MoTaW₂ (space group P4mm) | DFT (r2SCAN) | lowest optical phonon frequency at Γ (imaginary shown as negative): 119.5 cm⁻¹
BeZnS₂ (space group P4̄m2) | PET-OMAD-S (machine-learned potential) | elastic stiffness coefficient c44: 60.14 GPa | ν_VRH: 0.270 | speed of sound (longitudinal, polycrystalline): 6.465 km/s | transverse elastic wave velocity in the polycrystal: 3.631 km/s | Debye temperature (elastic): 471.8 K
zinc-blende CdTe (space group F-43m), +2% biaxial strain in the (001) plane | DFT (LDA) | lowest optical phonon frequency at Γ (imaginary shown as negative): 142.6 cm⁻¹
B20 iron monosilicide, under 16 GPa | DFT-PBEsol | unit-cell edge length a: 4.322 Å | density ρ: 6.907 g cm⁻³ | mean nearest-neighbor separation: 2.226 Å | smallest first-neighbour distance of iron: 2.226 Å | largest Fe–ligand distance in the first coordination shell: 2.652 Å | relative change in volume ΔV/V0: -5.640 % [lab value: FeSi (B20, P213) at ambient pressure: a = 4.483 Å; FeSi (P213) at ambient pressure: density 6.1 g/cm³]